{"compound": "AgP3O8", "space_group": "C2/m", "system": "Pt substituting for Ag, 1 in 4", "method": "r2SCAN", "theoretical gap between filled and empty levels [eV]": 0.991}
{"compound": "SiSn", "space_group": "Imm2, no. 44", "method": "PBEsol", "theoretical gap between filled and empty levels [eV]": 0.000}
{"compound": "CuSnBi", "space_group": "F-43m, no. 216", "method": "mBEEF", "theoretical gap between filled and empty levels [eV]": 0.000}
{"compound": "stannite Cu2ZnSiTe4", "space_group": "I-42m", "system": "I substituting for Te, 1 in 16", "method": "r2SCAN-L", "theoretical gap between filled and empty levels [eV]": 0.000}
{"compound": "Si7GeSn6", "space_group": "Imm2, no. 44", "method": "HSE03", "theoretical gap between filled and empty levels [eV]": 0.198}
{"compound": "indium monosulfide", "space_group": "Pnnm, no. 58", "system": "tellurium at the indium position, 25% Te substitution", "method": "MS0", "theoretical gap between filled and empty levels [eV]": 0.000}
{"compound": "PbCdSn2Se4", "space_group": "Pmmm, no. 47", "method": "HSE06", "theoretical gap between filled and empty levels [eV]": 0.000}
{"compound": "SiO2", "space_group": "C2/c", "system": "V substituting for Si (site 1 of 2), 16.7% V", "method": "TASK", "theoretical gap between filled and empty levels [eV]": 0.716}
{"compound": "pyrite-type lead dioxide", "space_group": "Pa-3, no. 205", "system": "sulfur at the oxygen position, 1 out of 32", "method": "HSE06", "theoretical gap between filled and empty levels [eV]": 0.120}
{"compound": "vysotskite (palladium sulfide)", "space_group": "P42/m, no. 84", "system": "zirconium at the palladium position (site 3 of 3), 1 out of 16", "method": "LDA", "theoretical gap between filled and empty levels [eV]": 0.000}
{"compound": "TaNiGa", "space_group": "F-43m, no. 216", "system": "neutral gallium-site vacancy, calculated in a cell of 24 atoms", "method": "r2SCAN", "remark": "doubtful: the moment doesn't fit the electron count, so bands are partly filled on this k-mesh", "theoretical gap between filled and empty levels [eV]": 0.000}
{"compound": "Pb4Sn2S3Se3", "space_group": "Cm, no. 8", "system": "thallium at the lead position (site 1 of 4), 25% Tl substitution", "method": "PBEsol", "theoretical gap between filled and empty levels [eV]": 0.000}